[r2SCAN] glassy Zr₀.₄₅Si₀.₂₉Ti₀.₂Mo₀.₀₆ (remark: a learned potential made the glass; this method failed its lab check): total thermal conductivity λ at T = 600 K = 8.11 W m-1 K-1
[r2SCAN] Ta-Si-N glass (20 at.% Si and 20 at.% N, balance Ta) (remark: a learned potential made the glass; some cells are partly ordered; this method failed its lab check): total thermal conductivity λ at T = 600 K = 7.30 W m-1 K-1
[r2SCAN] amorphous Ni50B35Ta15 (remark: a learned potential made the glass; this method failed its lab check): total thermal conductivity λ at T = 600 K = 8.79 W m-1 K-1
[r2SCAN] glassy W-C (30 at.% C, balance W) (remark: a learned potential made the glass; this method failed its lab check): total thermal conductivity λ at T = 100 K = 1.99 W m-1 K-1, total thermal conductivity λ at T = 150 K = 2.82 W m-1 K-1, total thermal conductivity λ at T = 200 K = 3.61 W m-1 K-1, total thermal conductivity λ at T = 250 K = 4.39 W m-1 K-1, total thermal conductivity λ at T = 400 K = 6.70 W m-1 K-1, total thermal conductivity λ at T = 500 K = 8.25 W m-1 K-1
[r2SCAN] glassy W₀.₆₉Y₀.₃₁ (remark: a learned potential made the glass; this method failed its lab check): total thermal conductivity λ at T = 100 K = 1.82 W m-1 K-1, total thermal conductivity λ at T = 150 K = 2.58 W m-1 K-1, total thermal conductivity λ at T = 200 K = 3.30 W m-1 K-1, total thermal conductivity λ at T = 250 K = 4.02 W m-1 K-1, total thermal conductivity λ at T = 400 K = 6.16 W m-1 K-1, total thermal conductivity λ at T = 500 K = 7.62 W m-1 K-1
[r2SCAN] amorphous Ta73Ni27 (remark: a learned potential made the glass; some cells are partly ordered; this method failed its lab check): total thermal conductivity λ at T = 600 K = 10.6 W m-1 K-1
[r2SCAN] amorphous Ni59Zr34Cu7 (remark: a learned potential made the glass; this method failed its lab check): total thermal conductivity λ at T = 600 K = 9.53 W m-1 K-1
[r2SCAN] glassy Ta₀.₅₁Ti₀.₄₉ (remark: a learned potential made the glass; some cells are partly ordered; this method failed its lab check): total thermal conductivity λ at T = 100 K = 2.02 W m-1 K-1, total thermal conductivity λ at T = 150 K = 2.88 W m-1 K-1, total thermal conductivity λ at T = 200 K = 3.72 W m-1 K-1, total thermal conductivity λ at T = 250 K = 4.56 W m-1 K-1, total thermal conductivity λ at T = 400 K = 7.08 W m-1 K-1, total thermal conductivity λ at T = 500 K = 8.80 W m-1 K-1
[r2SCAN] glassy Zr₀.₅₄Ni₀.₄₆ (remark: a learned potential made the glass; this method failed its lab check): total thermal conductivity λ at T = 600 K = 9.61 W m-1 K-1
[r2SCAN] glassy W₀.₇₅Al₀.₁₈Ta₀.₀₇ (remark: a learned potential made the glass; some cells are partly ordered; this method failed its lab check): total thermal conductivity λ at T = 600 K = 9.52 W m-1 K-1
[r2SCAN] amorphous Zr55Cu30Al10Ni5 (remark: a learned potential made the glass; this method failed its lab check): total thermal conductivity λ at T = 100 K = 1.87 W m-1 K-1, total thermal conductivity λ at T = 150 K = 2.63 W m-1 K-1, total thermal conductivity λ at T = 200 K = 3.36 W m-1 K-1, total thermal conductivity λ at T = 250 K = 4.08 W m-1 K-1, total thermal conductivity λ at T = 400 K = 6.26 W m-1 K-1, total thermal conductivity λ at T = 500 K = 7.75 W m-1 K-1
[r2SCAN] amorphous Ni60Nb31Mo9 (remark: a learned potential made the glass; this method failed its lab check): total thermal conductivity λ at T = 600 K = 11.4 W m-1 K-1
[r2SCAN] amorphous Ni61Ta29Si10 (remark: a learned potential made the glass; this method failed its lab check): total thermal conductivity λ at T = 600 K = 8.92 W m-1 K-1
[r2SCAN] W₀.₇₉N₀.₂₁ glass (remark: a learned potential made the glass; some cells are partly ordered; this method failed its lab check): total thermal conductivity λ at T = 600 K = 9.26 W m-1 K-1
[r2SCAN] glassy Ta₀.₇₈Ni₀.₂₂ (remark: a learned potential made the glass; some cells are partly ordered; this method failed its lab check): total thermal conductivity λ at T = 100 K = 2.06 W m-1 K-1, total thermal conductivity λ at T = 150 K = 2.91 W m-1 K-1, total thermal conductivity λ at T = 200 K = 3.74 W m-1 K-1, total thermal conductivity λ at T = 250 K = 4.55 W m-1 K-1, total thermal conductivity λ at T = 400 K = 7.00 W m-1 K-1, total thermal conductivity λ at T = 500 K = 8.66 W m-1 K-1
[r2SCAN] amorphous W64Ni36 (remark: a learned potential made the glass; some cells are partly ordered; this method failed its lab check): total thermal conductivity λ at T = 600 K = 11.3 W m-1 K-1